Computed values

At the BLYP level, hexagonal BaAgCu (space group P6̄m2, no. 187) shows a volume per atom of 28.9 Å³ per atom.
At the LDA level, cubic LiCu₂Si (space group Fm3̄m, no. 225) (at a pressure of 15 GPa) shows a frequency of the lowest Γ-point optical mode (negative values denote imaginary frequencies) of 184.8 1/cm.
At the r²SCAN level, trigonal Mg₄HgZnTe₆ (space group P3m1, no. 156) shows a frequency of the lowest Γ-point optical mode (negative values denote imaginary frequencies) of 18.26 1/cm.
At the PBEsol level, tetragonal Ga₂AlP₃ (space group I4̄m2, no. 119) (ε_biax = -0.75% in the (001) plane) shows a frequency of the lowest Γ-point optical mode (negative values denote imaginary frequencies) of 92.99 1/cm, an isotropic average of the lattice thermal conductivity tensor at 300 K of 46.46 W/m·K, an in-plane (⊥ c) lattice thermal conductivity at 300 K of 48.75 W/m·K and a directionally averaged lattice thermal conductivity at 300 K without isotope scattering of 47.69 W/m·K.